First-principles data

the reactant complex of the gas-phase ligand exchange WO(CH3)Cl3 + Al(CH3)3 → WO(CH3)2Cl2 + Al(CH3)2Cl, singlet; ωB97X-V; length of the W–Cl bond that is cleaved in the reaction: 2.27 Å; W-Cl MBO (bond broken on reaction): 1.16; length of the Al–C bond that is cleaved in the reaction: 1.97 Å; Al-C MBO (bond broken on reaction): 1.02; distance between the W and C atoms that become bonded in the reaction: 3.92 Å; Mayer bond order of the W–C bond formed in the reaction: 0.03
prereaction complex for gas-phase formation of W(OH)4Cl2 and HCl from W(OH)3Cl3 and H2O by protonolysis, singlet; ωB97X-D3(BJ); length of the W–Cl bond that is cleaved in the reaction: 2.42 Å; W-Cl MBO (bond broken on reaction): 0.80; length of the H–O bond that is cleaved in the reaction: 0.98 Å; H-O MBO (bond broken on reaction): 0.95; distance between the W and O atoms that become bonded in the reaction: 3.88 Å; Mayer bond order of the W–O bond formed in the reaction: 0.02
intermediate formed when WO2Cl2 undergoes gas-phase ligand exchange with BBr3 to yield WO2BrCl and BBr2Cl, singlet, with both the old and the new bonds; ωB97X-D3(BJ); length of the W–Cl bond that is cleaved in the reaction: 2.57 Å; W-Cl MBO (bond broken on reaction): 0.47; length of the B–Br bond that is cleaved in the reaction: 2.13 Å; B-Br MBO (bond broken on reaction): 0.77; distance between the W and Br atoms that become bonded in the reaction: 2.57 Å; Mayer bond order of the W–Br bond formed in the reaction: 0.66
the gas-phase insertion WCl5 + GeH2 → W(GeH2Cl)Cl4; ωB97X-D3(BJ) (remark: the bond is only partly broken in the product); W–Cl distance in the product (broken bond): 2.65 Å; W-Cl Mayer BO (cleaved bond, product): 0.40; new W–Ge bond length in the product: 2.54 Å; MBO(W–Ge) for the new bond in the product: 0.85; new Ge–Cl bond length in the product: 2.22 Å; MBO(Ge–Cl) for the new bond in the product: 0.80